| Compound | Symmetry | System | Functional | Remark | Result |
|---|---|---|---|---|---|
| Al-terminated γ-TiAl(110) with one Ti atom replaced by Si at a depth of 1.3 Å | - | reference cell for Miller indices: 4 atoms | rev-vdW-DF2 | this method missed its lab check on pure metals | E$_f$(Si_Ti) with respect to solid Si and Ti -0.20 eV; solute segregation energy (zero at the corresponding site 4.2 Å deep, negative where this site is more stable) -0.21 eV |
| the gas-phase reaction TaCl2(OH)3 → TaCl2(OH)2 + OH | - | - | ωB97M-V//PBE0-D3(BJ) | not checked against measurements | enthalpy of bond dissociation at 298 K 446.5 kJ mol⁻¹; reaction Gibbs energy, Δ$_r$G, at T = 298 K and p = 1 bar 401 kJ mol⁻¹; reaction Gibbs energy, Δ$_r$G, at T = 500 K and p = 1 bar 369 kJ mol⁻¹; reaction Gibbs energy, Δ$_r$G, at T = 700 K and p = 1 bar 338 kJ mol⁻¹ |
| individual Ge adatom on monolayer graphene | - | - | transition-state theory on PBEsol with r2SCAN+rVV10's prefactor | the same calculation in r2SCAN+rVV10 missed its lab check on barriers; only a scale, as the barrier is under 3 kT | Γ$_{hop}$ per path in the easiest direction at 25 °C 1.1e+11 s⁻¹; Γ$_{hop}$ per path in the easiest direction at 100 °C 1.5e+11 s⁻¹; Γ$_{hop}$ per path in the easiest direction at 250 °C 2.2e+11 s⁻¹; Γ$_{hop}$ per path in the easiest direction at 400 °C 2.7e+11 s⁻¹ |
| Ta in place of one Si atom 1.9 Å below the Si-terminated TaSi2(10-12) surface | - | - | r2SCAN+rVV10 on rescaled rev-vdW-DF2 geometries | the same calculation in rev-vdW-DF2 missed its lab check on pure metals | E$_f$(Ta_Si) with respect to solid Ta and Si 1.78 eV; solute segregation energy (zero at the corresponding site 4.2 Å deep, negative where this site is more stable) -0.08 eV |
| monoclinic (P21/c) ZrO2 with Ce on 6.25% of the cation sites | - | stress-free, one quasi-random Zr30Ce2O64 cell | DFT-LDA | - | mean static dielectric constant at fixed strain 20.3; ε$_{min}$^S (static, smallest principal value) 16.8; intermediate principal value of the clamped static dielectric tensor 21.0; highest principal static relative permittivity at constant strain 23.0 |
| tetragonal (P42/nmc) Hf0.5Zr0.5O2 with Ca on 3.12% of the cation sites, compensating vacancies on 1.56% of the O sites and uncompensated vacancies on 1.56% of the O sites | - | stress-free, one quasi-random Zr16Hf15CaO62 cell | r2SCAN+rVV10 | not checked against measurements | shortest pseudocubic lattice parameter 5.072 Å; middle pseudocubic lattice parameter 5.076 Å; longest pseudocubic lattice parameter 5.172 Å |
| elementary step AlClF* → AlCl* + F* at the Al/Rh-terminated (110) surface of RhAl | - | - | harmonic transition-state theory on RPBE//rev-vdW-DF2 | - | log10(k$_1$/s⁻¹), forward step, T = 200 °C 4.9; log10(k$_1$/s⁻¹), forward step, T = 300 °C 6.3; log10(k$_1$/s⁻¹), forward step, T = 400 °C 7.3; base-10 logarithm of the per-site reverse rate constant in s⁻¹ at 300 °C and unit coverages 10.4 |
| rupture of the Si–N linkage upon OH⁻ attack on Si(OH)$_3$–NHSiF$_3$ (a molecular model of silicon nitride) in aqueous media | - | 3 additional explicit water molecules, 1 M etchant, associative mechanism | r2SCAN-D4/SMD//B3LYP-D4 | this method missed its lab check | Gibbs energy ΔG of the post-reactive complex relative to the reactants at infinite separation (25 °C) -43.4 kJ mol⁻¹ |
| gaseous CuCp(NCMe) | - | name: (acetonitrile)(cyclopentadienyl)copper | ωB97M-V//ωB97X-D3(BJ) | - | weight of N-centered 2p orbitals in the rearranged anion's excess-electron orbital 36 %; weight of C-centered 2p orbitals in the rearranged anion's excess-electron orbital 30 %; weight of C-centered 2s orbitals in the rearranged anion's excess-electron orbital 12 %; weight of H-centered 1s orbitals in the rearranged anion's excess-electron orbital 5 %; share of the molecular orbital holding the rearranged anion's excess electron that falls outside the free atoms' occupied shells 11 %; ⟨r²⟩^(1/2) of the extra electron's orbital in the rearranged anion 2.1 Å |
| adsorbed Si$_2$Cl$_6$ on a bare monoclinic ZrO$_2$ (-111) surface | - | non-dissociative adsorption, θ = 0.75 nm⁻² | r2SCAN+rVV10 | not checked against measurements; at best metastable, as a reacted form is lower in r2SCAN+rVV10 | adsorption energy E$_{ads}$ (negative = exothermic) -2.05 eV |
| a-Ga-Zn-O (cation ratio Ga:Zn = 1:2) | - | Ga atom (neighbours O at 1.79, 1.83, 1.92 and 1.93 Å; nearest metal Zn at 2.93 Å; 2.41 Å from the defect) at interstitial H (charge +1; as a hydroxyl; nearest metals Ga at 2.4 Å, Zn at 2.5 Å, Zn at 2.6 Å, Ga at 2.8 Å and Zn at 3.1 Å) | HSE06 ΔSCF on r2SCAN geometries | not checked against measurements; a learned potential made the glass; without the cell's charged background, about 0.2 eV higher per unit of positive charge | core-electron binding energy shift ΔCEBE of Ga 2p from the Ga mean in the defect-free film 0.46 eV |
| rhombohedral IGZO | R3m, no. 160 | point defect $\mathrm{Sb_{In}}$, ordered host, 1×10²⁰ defects per cm³ in charge state +2, excluding free-carrier scattering | HSE06 (partly with r2SCAN force constants) + T-matrix and Boltzmann transport | the same calculation in r2SCAN missed its lab check on dopants that give free carriers; the defect's scattering is probably a little low; the real, disordered material conducts heat much less well | average inverse relaxation time for phonon-defect scattering at 0.5 THz 0.011 ns⁻¹; average inverse relaxation time for phonon-defect scattering at 1 THz 0.15 ns⁻¹; average inverse relaxation time for phonon-defect scattering at 1.5 THz 0.68 ns⁻¹; average inverse relaxation time for phonon-defect scattering at 2 THz 2.5 ns⁻¹; average inverse relaxation time for phonon-defect scattering at 3 THz 55 ns⁻¹; average inverse relaxation time for phonon-defect scattering at 4 THz 74 ns⁻¹ |
| Pca21-phase HfO$_2$ doped with 6.25% La and 3.12% Ce (cation-site basis) and containing 1.56% compensating O vacancies (O-site basis) | - | σ = 0, single SQS configuration, Hf$_{29}$La$_2$CeO$_{63}$ | r2SCAN+rVV10 | - | mass per unit volume 10.063 g/cm^3; effective IR-active phonon frequency 292 1/cm |
| gas-phase dissociative electron attachment e⁻ + AlMePh → AlMe + Ph⁻ | - | - | PBE0-D3(BJ)//ωB97X-D3(BJ) | not checked against measurements | thermochemical threshold E$_{th}$(0 K) 1.48 eV |
| NFCl → NF + Cl (gas phase) | - | - | r2SCAN-D4//ωB97X-D3(BJ) | not checked against measurements | BDE at 0 K 2.12 eV |
| alpha-cristobalite SiO$_2$ (101) surface bearing 4.9 F per square nanometre | - | reaction Si* + F* + CH3COOH(g) → Si(CH3COO)* + HF(g) at a top Si atom (originally bonded to 3 O and 1 F), periodic surface cell, 1.63 nm² in area | HSE06-D3(BJ)//r2SCAN+rVV10 | not checked against measurements | ΔE of ligand uptake 0.42 eV |
| 4H-carborundum | P6$_3$mc, no. 186 | $\mathrm{V_{C}}$–$\mathrm{V_{C}}$ pair, first defect on the hexagonal (h) and second on the cubic (k) C site, net magnetic moment 0 μB when the charge is +2 and 1 μB when it is +1 | r2SCAN + one-dimensional multiphonon theory with HSE06 coupling | such values missed their lab check badly, and real capture can be far faster | direct multiphonon-emission cross section for valence-band hole capture at 300 K, q = +1 5.5e-18 cm² |
| a-In-Zn-O (cation ratio In:Zn = 1:3) | - | O atom (bonded to 1 In and 3 Zn; 3.80 Å from the defect) at an O vacancy (charge +2; the missing O was bonded to 3 In and 1 Zn; nearest metals In at 2.0 Å, In at 2.2 Å, In at 2.6 Å, Zn at 2.8 Å and Zn at 2.9 Å) | r²SCAN | not checked against measurements; a learned potential made the glass; includes a lasting rearrangement of the glass; without the cell's charged background, about 0.2 eV higher per unit of positive charge; with the core hole its sign may differ | initial-state O 1s core-level shift (CLS) from the mean O binding energy in the defect-free film 0.28 eV; initial-state contribution to the O 1s binding energy shift, referenced to the same atom with no defect present 0.09 eV |
| the gas-phase reaction SnMe3(nBu) → SnHMe3 + C4H8 | - | C4H8: 1-butene | PBE0-D3(BJ) | not checked against measurements | ΔH‡ (298 K), one step 304.6 kJ mol⁻¹; one-step entropy change on activation at 298 K and 1 bar -4 J/(mol K) |
| triply charged cation [Al(H$_2$O)$_6$]³⁺ in water | - | singlet octahedral complex | ωB97M-V/SMD//B3LYP-D4 with 12 explicit outer waters | - | average total IAO charge on the outer-sphere water molecules 1.05 e |
| reaction NbBr5(g) + 2 SiHCl3(g) + 9/2 H2(g) → NbSi2(s) + 5 HBr(g) + 6 HCl(g) | - | - | rev-vdW-DF2 | this method missed its lab check, putting depositions too far uphill | reaction energy without zero-point or thermal corrections 6.46 eV; Gibbs free energy change at 200 °C for gaseous reactants and products each at 1 bar 3.99 eV; Gibbs free energy change at 300 °C for gaseous reactants and products each at 1 bar 3.49 eV; Gibbs free energy change at 400 °C for gaseous reactants and products each at 1 bar 3.00 eV |
| gaseous P(OEt)2⁻ | - | singlet, anion of: diethoxophosphorus | ωB97X-D3(BJ) | - | shortest centre–ligand P–O bond distance 1.718 Å; longest P–O distance from the central atom to a ligand 1.724 Å; θ(O–P–O) 100 ° |
| disordered RuO2 layer on Ru(0001), with 3.8 OH per nm² (a model of ruthenium's native oxide) | - | reaction SiMe3(NMe2) → C5H14NSi* + H* (by C-H scission; SiMe3(NMe2) = (dimethylamino)trimethylsilane), 1.57 nm² cell, gas at 10 Pa | transition-state theory on r2SCAN+rVV10 | this method missed its lab check on sticking probabilities; a by-product's leaving isn't counted; includes a change of the surface's moments; includes a rearrangement of the surface; one patch of a glass that a learned potential made; with estimated vibrations | base-10 logarithm of the per-site net rate in s⁻¹ at 150 °C, assuming no competing reactions -1.0; base-10 logarithm of the per-site net rate in s⁻¹ at 250 °C, assuming no competing reactions 0.6; base-10 logarithm of the per-site net rate in s⁻¹ at 350 °C, assuming no competing reactions 0.4; base-10 logarithm of the per-site net rate in s⁻¹ at 450 °C, assuming no competing reactions 0.3 |
| β-Si$_3$N$_4$(0001) with 6.0 × 10^14 cm⁻² NH$_2$ and 6.0 × 10^14 cm⁻² NH | - | etch step (*N)SiF3 + NH3(g) → *NH + SiF3(NH2)(g) (NH3 breaking the last Si-N back bond; once the site has reacted with 2 HF), periodic surface cell, 1.50 nm² in area | ωB97M-V//r2SCAN+rVV10 with a CCSD(T) cluster correction | r2SCAN+rVV10 missed its lab check on barriers; a higher saddle may lie on the way; the by-product is still bonded; the saddle covers only a later part of the step; the saddle covers only part of the step | reverse activation barrier relative to the adsorbed products 0.65 eV |